Simulation summary

Calculations on a (001) film of Ba₄PbAt₄ (about 11 Å thick (on the ordered crystal's own axes)) with GGA-PBEsol yield an a of 5.090 angstrom, a b of 16.78 angstrom, an average nearest-neighbor distance of 3.442 angstrom and a vertical distance between the top and bottom atoms of 8.711 angstrom.

Calculations on the IrIn (100) surface (C2/m, #12) (12.0 Å film) with r2SCAN meta-GGA yield an average nearest-neighbor distance of 2.660 angstrom, a film thickness (nucleus to nucleus) of 13.34 angstrom and a minimum nearest-neighbour distance of 2.587 angstrom.

Calculations on Pb substituting for Ga (Pb(Ga)) in La₄GaSn₃ (Pmm2, #25) (1 in 4) with r2SCAN meta-GGA yield an electronic DOS in a window of about ±0.4 eV centered on the Fermi energy of 0.756 states/eV per atom.

Calculations on Y₂AuZn (Fm3̄m, #225) with r2SCAN meta-GGA yield an electronic DOS in a window of about ±0.2 eV centered on the Fermi energy of 0.609 states/eV per atom.